First-principles data

[r2SCAN+rVV10] C18H16N4O in C2/c: VB1–VB2 splitting = 0.00 eV
[DFT (r2SCAN)] Au4PtBa7 in Cm: DOS at the Fermi level (SOC included) = 0.64 per eV per atom
[DFT (r2SCAN)] AmRb2O4 in I4/mmm: Vzz(Rb) = -1.17 ×10²¹ V/m², η of the EFG at Rb = 0.09, absolute value of the nuclear quadrupole coupling constant of rubidium = 3.76 MHz, position of the highest-frequency peak in the rubidium NQR spectrum = 1.88 MHz
[r2SCAN+U] InCrO4 in Cmcm: largest spin magnetic moment in an atom-centered sphere = 0.78 μB
[DFT (r2SCAN)] Fe2CoAl8 in C2/m: bulk elastic modulus = 109 GPa
[r2SCAN+rVV10] Cs3OAt in P6_3/mmc: bulk elastic modulus = 12 GPa
[DFT (r2SCAN)] Ru2Sc3Ge in P4/mmm: elastic stiffness constant C11 = 221 GPa, elastic stiffness constant C12 = 98.2 GPa, elastic stiffness constant C13 = 86.8 GPa, elastic stiffness constant C33 = 205 GPa, elastic stiffness constant C44 = 65.6 GPa, elastic stiffness constant C66 = 64.9 GPa
[r2SCAN+rVV10] PbTl2SiO4 in Pmn2_1: ⟨V_Bader⟩(Tl) = 29.8 Å³, ⟨V_Bader⟩(Pb) = 23.1 Å³, ⟨V_Bader⟩(Si) = 2.9 Å³, ⟨V_Bader⟩(O) = 15.6 Å³
[r2SCAN+U] NpIn2TlI6 in R3: ΔHf = -0.92 eV atom⁻¹
[DFT (r2SCAN)] PtRhFe4 in F-43m: DOS at the Fermi level (SOC included) = 0.44 per eV per atom, E_coh with spin-orbit coupling = 4.89 eV atom⁻¹
[DFT (r2SCAN)] GaIrRhSc in Pmmm: ⟨V_Bader⟩(Sc) = 9.0 Å³, ⟨V_Bader⟩(Rh) = 17.9 Å³, ⟨V_Bader⟩(Ir) = 20.5 Å³, ⟨V_Bader⟩(Ga) = 12.2 Å³
[r2SCAN + spin-orbit coupling] MgCu4Sn-type Ni4MgY: spin magnetisation = 0.07 T
[DFT (r2SCAN)] BaTiP2S8 in P-3: atomic volume = 22.2 A^3/atom
[r2SCAN+rVV10] C8H5MnO3 in P2_1/c: atomic volume = 10.9 A^3/atom
[r2SCAN+rVV10] Ba8RhIr2 in C2/m: DOS at the Fermi level (SOC included) = 0.67 per eV per atom
[DFT (r2SCAN)] rock-salt CeS: free-carrier plasma energy without interband screening = 3.82 eV, ħω of the lowest plasmon = 3.11 eV, width of the transparent region above the plasmon frequency = 0.00 eV, negative of the ratio of the real to the imaginary part of the permittivity at 633 nm = 0.21, opaque-surface solar absorptance α_sol = 43 %, fraction of daylight transmitted by a 10-nm-thick film = 53 %; vs observed: plasma energy = 4.83 eV (single crystal, unscreened, from low-energy Drude fit, reflectivity)
[DFT (r2SCAN)] Mg4Ag15Ga in P4/mmm: reflection dip wavelength λ_dip = 460 nm, reflectivity at the dip wavelength = 54 %
[r2SCAN+rVV10] PaBa2Na3Te6 in C2/m: ⟨V_Bader⟩(Na) = 10.8 Å³, ⟨V_Bader⟩(Ba) = 28.9 Å³, ⟨V_Bader⟩(Pa) = 22.5 Å³, ⟨V_Bader⟩(Te) = 52.9 Å³
[DFT (r2SCAN)] Sr3CoInO6 in R-3c: non-SOC r2SCAN band gap = 2.37 eV
[DFT (r2SCAN)] RbCoScS3 in P21/m: Vzz(Rb) = -3.92 ×10²¹ V/m², η of the EFG at Rb = 0.66, absolute value of the nuclear quadrupole coupling constant of rubidium = 12.7 MHz, position of the highest-frequency peak in the rubidium NQR spectrum = 6.77 MHz, Vzz(Co) = 4.08 ×10²¹ V/m², η of the EFG at Co = 0.34
[DFT (r2SCAN)] Na2SiH6 in Fm-3m: ΔHf = -0.14 eV atom⁻¹
[hybrid DFT (HSE06)] CsGeVI6 in C2: computed smallest direct band-gap energy Eg,dir = 0.66 eV, computed band gap with SOC = 0.50 eV
[DFT (r2SCAN)] Pd3RhCa2As4 in P-4m2: free-carrier plasma energy without interband screening = 3.85 eV, lowest principal unscreened plasma frequency = 3.07 eV, ħω of the lowest plasmon = 14.89 eV, negative of the ratio of the real to the imaginary part of the permittivity at 633 nm = 0.71, opaque-surface solar absorptance α_sol = 40 %, fraction of daylight transmitted by a 10-nm-thick film = 44 %
[DFT (r2SCAN)] Rh6CaSb3As in P-6m2: σ_abs/V for a small spherical nanoparticle in water at λ = 400–700 nm = 14 μm²/μm³, σ_abs/V for a small spherical nanoparticle in water at λ = 700–1350 nm = 4.8 μm²/μm³